[optB88-vdW//rev-vdW-DF2] cyclo-CH2CHCHCHCHCH adsorbed on Ir(100) (remark: the same calculation in rev-vdW-DF2 missed its lab check): reaction energy of formation from gaseous CH4 and gaseous H2 = 3.39 eV
[r2SCAN+rVV10//rev-vdW-DF2] NH2 on the (211) surface of rhodium precovered with 5.6 chlorine atoms per nm², periodic surface cell of 1.07 square nanometres (remark: the same calculation in rev-vdW-DF2 missed its lab check on clean surfaces; the slab's lower magnetic state isn't used): reaction energy of formation from gaseous NH3 and gaseous H2 = -0.55 eV, change in adsorbate binding energy from the clean surface (positive = weakened, negative = strengthened) = 0.52 eV
[RPBE//rev-vdW-DF2] HCO on the (0001) surface of ruthenium precovered with 11.8 fluorine atoms per nm², periodic surface cell of 1.02 square nanometres (remark: the same calculation in rev-vdW-DF2 missed its lab check on clean surfaces): formation energy (gas-phase references: CH4, H2O, H2) = 3.06 eV
[RPBE//rev-vdW-DF2] adsorbed SiH2CH3 on a CoSi(100) surface terminated by cobalt and silicon and already carrying 2.6 acetylacetonate ligands per square nanometer, 1.56 nm² cell, acac: acetylacetonate (remark: the same calculation in rev-vdW-DF2 missed its lab check on clean surfaces): formation energy (gas-phase references: CH4, SiH4, H2) = 1.14 eV
[r2SCAN+rVV10//rev-vdW-DF2] Al(CH3)3Cl surface species on a NiAl(100) slab with aluminum termination (remark: the same calculation in rev-vdW-DF2 missed its lab check; a bond is so stretched that an adsorbate may be little more than its pieces; some starts fell apart, so it may be short-lived): formation energy ΔEf with respect to solid aluminum and gaseous CH4, HCl and H2 = -1.50 eV
[HSE06] C_Si near the interface of 4H-SiC(11-20) capped with nitrided SiO2, 0.9 Å into the 4H-SiC from interface 1, at a site bonded to 1 C + 2 N + 1 O, Fermi level at the VBM of 4H-SiC, against graphite and Si (remark: one site in one model; not checked against measurements): defect formation energy E_f for q = +2 = 5.92 eV, defect formation energy E_f for q = +1 = 5.49 eV, defect formation energy E_f for q = 0 = 5.50 eV, defect formation energy E_f for q = -1 = 8.92 eV, defect formation energy E_f for q = -2 = 12.76 eV
[rev-vdW-DF2] N* on Mo(110) with 1.7 pre-adsorbed C6H6* per nm², periodic surface cell of 1.75 square nanometres (remark: this method missed its lab check on clean surfaces): reaction energy of formation from gaseous NH3 and gaseous H2 = -1.03 eV
[r2SCAN+rVV10//rev-vdW-DF2] AlH(CH3)* on Al/Co-terminated CoAl(110) precovered with 6.6 CH3/nm², periodic surface cell of 0.91 square nanometres (remark: the same calculation in rev-vdW-DF2 missed its lab check on clean surfaces; the layer rearranges into a higher form than its reference, and a lower one may exist; the slab's lower magnetic state isn't used): E_f relative to Al(s) and CH4(g) = -0.88 eV, change in adsorbate binding energy from the clean surface (positive = weakened, negative = strengthened) = 0.90 eV